formula & symmetry & system & functional & remark & result & experimental value \\
\hline
niobium-doped WSe$_2$ with a dopant concentration of 10^19 cm⁻³, annealed at 425 °C after growth at 1000 °C, an anion share of 0.3 and a hydrogen partial pressure of 10^−3.5 bar & - & - & our DFT code (r²SCAN) & - & common logarithm of the number of holes per cubic centimeter 18.62; μ − μ$_{sat}$ -1.04 eV & - \\
Fe$_2$ZrGe$_2$ & I4/mmm, tetragonal & - & DFT-r2SCAN & the magnetic order is undecided & largest atom-resolved magnetic moment 2.73 μ_B; μ$_{0M}$ 0.00 T; spin polarization ratio at the Fermi energy (absolute value) 0.0 %; energetic preference for ferromagnetism over the lowest-lying alternative ordering -4 meV per magnetic atom & - \\
20 um 4H-BP (dopant conc. 3E+15 cm-3) & - & - & Quantum ESPRESSO (PBE) & an upper limit & log10 tunneling leakage at breakdown -20 A/cm² & - \\
RaBaO2 & P-3m1 & - & DFT-r2SCAN & - & net magnetic moment μ 0.00 μB per atom & - \\
Al2O3: α-Al2O3 with 1 C and 1 N added, and 1 Al and 2 O removed, structure 27291f & - & - & DFT-r2SCAN & - & energy relative to the starting structure -1.38 eV & - \\
YbCs$_2$I$_4$ & Cmce, orthorhombic & ISPIN = 1 & r²SCAN+rVV10 & - & E$_{form}$ -1.77 eV/atom & - \\
CuGaSe$_2$ (dopant: Be, doping density: 10^19/cm³, growth: 880 °C at anion share 0.62 and Cu share 1) & - & - & HSE (33% exact exchange) & - & acceptor transition level relative to the VBM 0.0408 eV & - \\
magnesium orthosilicate (Mg$_2$SiO$_4$) & Fd$\bar{3}$m, cubic & - & DFT-HSE06 & - & calculated energy gap 6.99 eV & Mg2SiO4 (forsterite, Pnma): band gap 8.4 eV (single crystal) \\
NbTaO$_5$ & Cm, monoclinic & - & r²SCAN+D4 & - & E$_{form}$ -3.01 eV/atom & - \\
NbSBr & Imm2 & - & DFT-r2SCAN & - & calculated energy gap 0.32 eV & - \\
calcium defect in Al$_{15}$Ga$_{21}$N$_{36}$ & - & - & HSE06 level and multiphonon plus radiative capture, with detailed balance & - & DLTS peak position 444 K & - \\
La$_6$Ba$_2$Sb$_7$ & Fm$\bar{3}$m, cubic & - & DFT-r2SCAN & - & E$_{form}$ -1.24 eV/atom & - \\
Os$_2$RuRe$_2$ & Ama2, orthorhombic & - & DFT-PBEsol & - & volume per atom 14.0 Å3/atom & - \\
Ga$_3$PtSc$_3$Ge$_2$ & P$\bar{6}$2m, hexagonal & - & DFT-r2SCAN & - & volume per atom 17.4 Å3/atom & - \\
trigonal EuCd$_{2}$As$_{2}$ & P-3m1, #164 & - & r²SCAN+rVV10 & - & E$_{form}$ -0.78 eV/atom & - \\
lutetium oxyfluoride (LuOF) & F$\bar{4}$3m, cubic & - & PBEsol, harmonic & - & lowest zone-centre optic phonon wavenumber calculated with PBEsol (negative when imaginary) 242 cm⁻¹; highest Γ-point phonon frequency without LO-TO splitting (PBEsol) 450 cm⁻¹; PBEsol frequency of the softest cell-doubling mode (negative values denote imaginary modes) 90 cm⁻¹; most negative phonon frequency (PBEsol, 0 if no imaginary modes) 0 cm⁻¹; upper edge of the PBEsol phonon spectrum 541 cm⁻¹; average phonon frequency (PBEsol) 289 cm⁻¹ & - \\